First-principles data

Au₂Hf in P6/mmm, #191 / RPA@r2SCAN / ΔH_f -0.40 eV per atom
Cu₅Rh in P4/mmm, #123 / TM (remark: doubtful: it includes the strain energy of another functional's geometry) / ΔH_f 0.04 eV per atom